DFT results

## RuCo2Rh6 in Immm
TM results
remark: doubtful: it includes the strain energy of another functional's geometry
energy of mixing from RuRh8 and RuCo8 in the I4/mmm structure: 61.55 meV/atom